1. LiCuMnS2 in P2/m: PBE ΔH_f -0.72 eV atom⁻¹
2. Na4Cu2Hg2S5 in Fmm2: r²SCAN ΔH_f -0.72 eV atom⁻¹
3. GdCo2Ni4Si4 in Amm2: r²SCAN ΔH_f -0.62 eV atom⁻¹
4. Ba3Y2Sc2O9 in R-3: PBE ΔH_f -3.21 eV atom⁻¹
5. Mn2Mo3O8 in P63mc: r²SCAN ΔH_f -2.10 eV atom⁻¹
6. orthorhombic perovskite NaSbO3: r²SCAN ΔH_f -1.74 eV atom⁻¹
7. BiGa(BO3)2 in R-3: r²SCAN ΔH_f -2.16 eV atom⁻¹
8. Lu2(CN2)3 in R-3c: r²SCAN ΔH_f -0.92 eV atom⁻¹
9. MnTaO3F in Pmn21: r2SCAN+U ΔH_f -2.95 eV atom⁻¹
10. Eu2BeGe3 in P6/mmm: r²SCAN ΔH_f -0.62 eV atom⁻¹
11. RbFe2Cl6 in Fm-3m: r2SCAN+U+rVV10 ΔH_f -1.31 eV atom⁻¹
12. Sr3Sm2Zr4F28 in I-42m: PBE0 ΔH_f -4.05 eV atom⁻¹
13. Eu2Ir3PtSi4 in P-4m2: PBE ΔH_f -0.96 eV atom⁻¹
14. Lu6VSb2 in P-6: r²SCAN ΔH_f -0.47 eV atom⁻¹
15. ScMnSb in P-62m: r²SCAN ΔH_f -0.67 eV atom⁻¹
16. LaBi2 in Cmcm: r2SCAN+rVV10 ΔH_f -0.88 eV atom⁻¹